DFT results

Crystal  Space group  System  Theory  Remark  Result
InPbSb2  R-3m  -  LAK  -  density of states N(E) averaged over approximately EF ± 0.2 eV 0.619 states/eV per atom; mean Fermi speed 8.145 10⁵ m/s
Ca2Au2PSb  P3m1, no. 156  external pressure of 4 GPa  HSE06  -  density of states N(E) averaged over approximately EF ± 0.2 eV 0.032 states/eV per atom
Ir3Mg  Cmmm, no. 65  at the lattice parameters of Ir3Zn  r2SCAN+SOC  -  density of states N(E) averaged over approximately EF ± 0.2 eV 0.731 states/eV per atom; mean Fermi speed 4.650 10⁵ m/s
2H-NbSe2  -  +4.5% [1-100]/[0001] shear strain  HSE06+D3(BJ)  -  density of states N(E) averaged over approximately EF ± 0.2 eV 0.728 states/eV per atom; strain energy 1.428 meV/atom; shear stress τ 0.374 GPa
Ag2HgSiSe3Te  Cm, no. 8  biaxially strained by -0.75% in the (001) plane  PBEsol  -  density of states N(E) averaged over approximately EF ± 0.2 eV 0.059 states/eV per atom; strain energy 0.388 meV/atom; average in-plane stress (tensile positive) -0.318 GPa
Zr2CO  R-3m  on the lattice of Zr2CN  PBEsol  -  density of states N(E) averaged over approximately EF ± 0.2 eV 0.295 states/eV per atom; mean Fermi speed 7.015 10⁵ m/s
Sc3RuPt2  P4/mmm, no. 123  -  r²SCAN  -  density of states N(E) averaged over approximately EF ± 0.2 eV 0.332 states/eV per atom; ħω_p (directional average) 4.957 eV; in-plane Drude plasma frequency 5.419 eV; c-axis Drude plasma frequency 3.874 eV; ρ0λ averaged over transport directions 14.82 10⁻¹⁶ Ω m²; basal-plane ρλ 12.31 10⁻¹⁶ Ω m²
AgY2ScC  P4/mmm, no. 123  at the lattice parameters of MgY2ScC  WC  -  density of states N(E) averaged over approximately EF ± 0.2 eV 1.174 states/eV per atom
HfNbVN3  Cm  -  r2SCAN+SOC  -  density of states N(E) averaged over approximately EF ± 0.2 eV 0.565 states/eV per atom
CdZr3N  Pmmm, no. 47  -  HSE06  -  density of states N(E) averaged over approximately EF ± 0.2 eV 0.410 states/eV per atom
Co5Al4Ge  P4/mmm  +1% uniaxial strain along [001], other dimensions held  PBEsol  -  density of states N(E) averaged over approximately EF ± 0.2 eV 0.506 states/eV per atom; near-EF spin polarization 24.91 %; largest atomic spin magnetic moment 0.563 μB; strain energy 0.894 meV/atom; stress along the uniaxial loading direction (positive for tension) 2.666 GPa
Mg5InSi  P4/mmm, no. 123  -  r2SCAN+D3(BJ)  doubtful: the k-mesh, or the interpolation on it, may be too coarse  density of states N(E) averaged over approximately EF ± 0.2 eV 0.299 states/eV per atom
rock salt ScS  Fm-3m, no. 225  -  r²SCAN  -  density of states N(E) averaged over approximately EF ± 0.2 eV 0.515 states/eV per atom; mean Fermi speed 7.509 10⁵ m/s
Pd2Pt2Al  C2/m  on the lattice of Ni2Pt2Al  optB88-vdW  -  density of states N(E) averaged over approximately EF ± 0.2 eV 0.720 states/eV per atom
Cu4SiP  R-3m, no. 166  -  r2SCAN+SOC  -  density of states N(E) averaged over approximately EF ± 0.2 eV 0.369 states/eV per atom
AgTaCu2  P-6m2, no. 187  -  r2SCAN+SOC  -  density of states N(E) averaged over approximately EF ± 0.2 eV 0.520 states/eV per atom; mean Fermi speed 5.369 10⁵ m/s
ZrV2N  P4/nmm, no. 129  -  PBEsol  -  density of states N(E) averaged over approximately EF ± 0.2 eV 0.807 states/eV per atom
SrZn2GaSi  I4mm  +2.4% uniaxial strain along [100]  r²SCAN  -  density of states N(E) averaged over approximately EF ± 0.2 eV 0.243 states/eV per atom; strain energy 3.580 meV/atom; stress along the uniaxial loading direction (positive for tension) 2.544 GPa
CoSi  Immm, no. 71  -  vdW-DF3-opt1  -  density of states N(E) averaged over approximately EF ± 0.2 eV 0.548 states/eV per atom; mean Fermi speed 2.980 10⁵ m/s
Ta3NbW2Ru2  Pmm2, no. 25  -  HISS+SOC  -  density of states N(E) averaged over approximately EF ± 0.2 eV 0.208 states/eV per atom
ordered Hf0.5Ti0.5Ag  P4mm, no. 99  -  HSE12s  -  density of states N(E) averaged over approximately EF ± 0.2 eV 0.482 states/eV per atom; mean Fermi speed 4.641 10⁵ m/s
Zr2TaN3  Immm, no. 71  -  AM05  -  density of states N(E) averaged over approximately EF ± 0.2 eV 0.360 states/eV per atom
AgCu2I4  P-42m, no. 111  biaxially strained by -1.2% in the (001) plane  r2SCAN+SOC  doubtful: the average over energy may be far from the value at the Fermi level itself, and can even change the other way  density of states N(E) averaged over approximately EF ± 0.2 eV 0.655 states/eV per atom
TaV2SiC4  P3m1, no. 156  biaxially strained by -2% in the (10-10) plane  PBEsol  -  density of states N(E) averaged over approximately EF ± 0.2 eV 0.600 states/eV per atom; strain energy 10.66 meV/atom; average in-plane stress (tensile positive) -7.428 GPa